Simulation summary

Formula	Symmetry	Case	Method	Result	lab value
B1 cadmium(II) oxide	-	indium substituting for cadmium, 25% In doping	r2SCAN	lattice parameter a 4.759 Å; mean distance between the dopant and its 6 nearest neighbours 2.379 Å; ΔV/V (per-atom volumes) 2.190 %	-
GaTh2H4	No. 140	-	r2SCAN	lattice parameter a 7.554 Å; lattice constant c 6.525 Å	-
Co4SiGe3	No. 146	bismuth substituting for silicon, on 1 of 4 sublattice sites	PBE	lattice parameter a 6.572 Å; lattice constant c 8.065 Å; mean distance between the dopant and its 13 nearest neighbours 2.788 Å; ΔV/V (per-atom volumes) 4.275 %	-
Ge2SeTe	Cm	-	r2SCAN	lattice parameter a 13.73 Å; length of lattice vector b 4.063 Å; lattice constant c 11.89 Å	-
breithauptite (nickel antimonide)	-	-	PBEsol	lattice parameter a 3.914 Å; lattice constant c 5.078 Å	a = 3.92, c = 5.11 Å (NiAs type)
MgAg2SiS4	I-4	-	PBEsol	lattice parameter a 5.605 Å; lattice constant c 10.72 Å	-
silicon carbide (SiC)	No. 187	-	rev-vdW-DF2	lattice parameter a 3.097 Å; lattice constant c 6.645 Å	-
Be2Cd3S5	No. 8	selenium substituting for sulfur (site 5 of 5), on 1 of 15 sublattice sites	PBE	lattice parameter a 6.722 Å; length of lattice vector b 3.881 Å; lattice constant c 16.53 Å; mean distance between the dopant and its 4 nearest neighbours 2.608 Å; ΔV/V (per-atom volumes) 1.025 %	-
SnPbBr4	No. 12	-	rev-vdW-DF2	lattice parameter a 12.87 Å; length of lattice vector b 4.377 Å; lattice constant c 7.580 Å; ρ 5.119 g/cm3; nearest-neighbor distance averaged over all atoms 3.022 Å; angle β between the conventional lattice vectors a and c 101.3 deg	-
Al6NiRu	No. 187	-	LDA	lattice parameter a 4.178 Å; lattice constant c 7.621 Å	-
Ti2Zr3Si3	No. 193	silver substituting for titanium, on 1 of 8 sublattice sites	r2SCAN	lattice parameter a 7.797 Å; lattice constant c 5.351 Å; mean distance between the dopant and its 8 nearest neighbours 2.792 Å; ΔV/V (per-atom volumes) 0.519 %	-
In2PAs	R3m	-	PBE	lattice parameter a 4.296 Å; lattice constant c 42.08 Å	-
SnGe3Se4	No. 11	-	rev-vdW-DF2	lattice parameter a 8.384 Å; length of lattice vector b 4.030 Å; lattice constant c 12.13 Å; ρ 5.505 g/cm3; nearest-neighbor distance averaged over all atoms 2.668 Å; angle β between the conventional lattice vectors a and c 106.2 deg	-
Al2AsSb	No. 160	-	PBEsol	lattice parameter a 4.185 Å; lattice constant c 41.03 Å	-
GeSi2O6	No. 5	-	r2SCAN	lattice parameter a 8.641 Å; length of lattice vector b 4.900 Å; lattice constant c 5.487 Å	-
cubic SrTiO3	Pm-3m	V substituting for Ti, 25% V	PBE	lattice parameter a 3.924 Å; mean distance between the dopant and its 6 nearest neighbours 1.935 Å; ΔV/V (per-atom volumes) -1.280 %	-